First-principles data

orthorhombic intermetallic Ta2Nb3W (Cmmm); r2SCAN; plasma frequency 7.11 eV; square root of the mean-square Fermi velocity 5.51 ×10⁵ m/s; resistivity–mean free path product (ρλ) 5.76 ×10⁻¹⁶ Ω m²; lowest free-carrier plasma energy 6.69 eV; ħω_p (max) 7.82 eV; product of bulk resistivity and mean free path (ρ_0λ) along the optimal axis 4.81 ×10⁻¹⁶ Ω m²
tetragonal intermetallic Ba2RhZn4 (I4/mmm); r2SCAN; plasma frequency 2.48 eV; square root of the mean-square Fermi velocity 3.28 ×10⁵ m/s; resistivity–mean free path product (ρλ) 28.8 ×10⁻¹⁶ Ω m²; lowest free-carrier plasma energy 2.31 eV; ħω_p (max) 2.78 eV; product of bulk resistivity and mean free path (ρ_0λ) along the optimal axis 26.7 ×10⁻¹⁶ Ω m²
tetragonal intermetallic LaTaIr2Al (I-4m2); r2SCAN; plasma frequency 3.45 eV; square root of the mean-square Fermi velocity 2.68 ×10⁵ m/s; resistivity–mean free path product (ρλ) 12.1 ×10⁻¹⁶ Ω m²; lowest free-carrier plasma energy 2.59 eV; ħω_p (max) 3.81 eV; product of bulk resistivity and mean free path (ρ_0λ) along the optimal axis 10.2 ×10⁻¹⁶ Ω m²
tetragonal Y2MgCBi (P4/mmm); r2SCAN; plasma frequency 3.56 eV; square root of the mean-square Fermi velocity 5.66 ×10⁵ m/s; resistivity–mean free path product (ρλ) 22.2 ×10⁻¹⁶ Ω m²; lowest free-carrier plasma energy 3.41 eV; ħω_p (max) 3.84 eV; product of bulk resistivity and mean free path (ρ_0λ) along the optimal axis 19.8 ×10⁻¹⁶ Ω m²
tetragonal intermetallic HfNbMoZn (P4mm); r2SCAN; plasma frequency 4.16 eV; square root of the mean-square Fermi velocity 3.83 ×10⁵ m/s; resistivity–mean free path product (ρλ) 12.2 ×10⁻¹⁶ Ω m²; lowest free-carrier plasma energy 3.94 eV; ħω_p (max) 4.27 eV; product of bulk resistivity and mean free path (ρ_0λ) along the optimal axis 11.3 ×10⁻¹⁶ Ω m²
monoclinic intermetallic Ba3Rh2Sn4 (C2/m); r2SCAN; plasma frequency 2.33 eV; square root of the mean-square Fermi velocity 3.36 ×10⁵ m/s; resistivity–mean free path product (ρλ) 33.3 ×10⁻¹⁶ Ω m²; lowest free-carrier plasma energy 1.77 eV; ħω_p (max) 2.61 eV; product of bulk resistivity and mean free path (ρ_0λ) along the optimal axis 27.0 ×10⁻¹⁶ Ω m²
orthorhombic intermetallic Ca3Zn9Ga2 (Immm); r2SCAN; plasma frequency 4.89 eV; square root of the mean-square Fermi velocity 7.15 ×10⁵ m/s; resistivity–mean free path product (ρλ) 15.5 ×10⁻¹⁶ Ω m²; lowest free-carrier plasma energy 4.31 eV; ħω_p (max) 5.62 eV; product of bulk resistivity and mean free path (ρ_0λ) along the optimal axis 12.0 ×10⁻¹⁶ Ω m²
tetragonal intermetallic MoPd6Ag (P4/mmm); r2SCAN; plasma frequency 3.17 eV; square root of the mean-square Fermi velocity 3.25 ×10⁵ m/s; resistivity–mean free path product (ρλ) 19.6 ×10⁻¹⁶ Ω m²; lowest free-carrier plasma energy 1.75 eV; ħω_p (max) 3.68 eV; product of bulk resistivity and mean free path (ρ_0λ) along the optimal axis 15.3 ×10⁻¹⁶ Ω m²
ZrMnCoP2 (I-4m2); r2SCAN; plasma frequency 3.79 eV; square root of the mean-square Fermi velocity 3.82 ×10⁵ m/s; resistivity–mean free path product (ρλ) 13.8 ×10⁻¹⁶ Ω m²; lowest free-carrier plasma energy 3.43 eV; ħω_p (max) 4.42 eV; product of bulk resistivity and mean free path (ρ_0λ) along the optimal axis 10.9 ×10⁻¹⁶ Ω m²
monoclinic LaCe3Y2N6 (lanthanum cerium yttrium nitride) (C2/m); r2SCAN; plasma frequency 1.94 eV; square root of the mean-square Fermi velocity 2.00 ×10⁵ m/s; resistivity–mean free path product (ρλ) 30.8 ×10⁻¹⁶ Ω m²; lowest free-carrier plasma energy 1.67 eV; ħω_p (max) 2.09 eV; product of bulk resistivity and mean free path (ρ_0λ) along the optimal axis 26.0 ×10⁻¹⁶ Ω m²
orthorhombic Fe2Co5Si (iron cobalt silicide) (Pbam); r2SCAN; plasma frequency 4.44 eV; square root of the mean-square Fermi velocity 3.99 ×10⁵ m/s; resistivity–mean free path product (ρλ) 12.9 ×10⁻¹⁶ Ω m²; lowest free-carrier plasma energy 4.08 eV; ħω_p (max) 4.78 eV; product of bulk resistivity and mean free path (ρ_0λ) along the optimal axis 11.2 ×10⁻¹⁶ Ω m²
monoclinic Sc2Mo3Si4 (scandium molybdenum silicide) (P2_1/c); r2SCAN; plasma frequency 1.45 eV; square root of the mean-square Fermi velocity 2.16 ×10⁵ m/s; resistivity–mean free path product (ρλ) 56.4 ×10⁻¹⁶ Ω m²; lowest free-carrier plasma energy 1.33 eV; ħω_p (max) 1.57 eV; product of bulk resistivity and mean free path (ρ_0λ) along the optimal axis 48.8 ×10⁻¹⁶ Ω m²
orthorhombic intermetallic Ta6NbW (Cmmm); r2SCAN; plasma frequency 7.22 eV; square root of the mean-square Fermi velocity 5.60 ×10⁵ m/s; resistivity–mean free path product (ρλ) 5.64 ×10⁻¹⁶ Ω m²; lowest free-carrier plasma energy 6.69 eV; ħω_p (max) 8.13 eV; product of bulk resistivity and mean free path (ρ_0λ) along the optimal axis 4.46 ×10⁻¹⁶ Ω m²
Y2Ni3RuGe4 (P-4m2); r2SCAN; plasma frequency 3.85 eV; square root of the mean-square Fermi velocity 5.14 ×10⁵ m/s; resistivity–mean free path product (ρλ) 17.7 ×10⁻¹⁶ Ω m²; lowest free-carrier plasma energy 1.97 eV; ħω_p (max) 4.50 eV; product of bulk resistivity and mean free path (ρ_0λ) along the optimal axis 13.0 ×10⁻¹⁶ Ω m²
Nb4ZnC2S (P-6m2); r2SCAN; plasma frequency 4.01 eV; square root of the mean-square Fermi velocity 4.25 ×10⁵ m/s; resistivity–mean free path product (ρλ) 13.8 ×10⁻¹⁶ Ω m²; lowest free-carrier plasma energy 3.69 eV; ħω_p (max) 4.16 eV; product of bulk resistivity and mean free path (ρ_0λ) along the optimal axis 12.9 ×10⁻¹⁶ Ω m²
Mg3Ir (P63cm); r2SCAN; plasma frequency 4.43 eV; square root of the mean-square Fermi velocity 6.44 ×10⁵ m/s; resistivity–mean free path product (ρλ) 17.6 ×10⁻¹⁶ Ω m²; lowest free-carrier plasma energy 4.39 eV; ħω_p (max) 4.44 eV; product of bulk resistivity and mean free path (ρ_0λ) along the optimal axis 17.0 ×10⁻¹⁶ Ω m²